First-principles data

single Y atom on freestanding 1H-MoTe$_{2}$ monolayer with one Te vacancy in the top Te layer was studied in rev-vdW-DF2 on r2SCAN+rVV10 geometries (remark: the same calculation in r2SCAN+rVV10 missed its lab check), where its E$_{ads}$ at the most favorable site, referenced to the isolated atom, positive for binding equals 5.61 eV and its energy of the lowest-energy site referenced to the adatom on the pristine sheet equals -3.73 eV.